| Formula | Symmetry | Method | Calculated E_g (direct) [eV] |
|---|---|---|---|
| Mg2SeTe | R3m | LDA | 1.537 |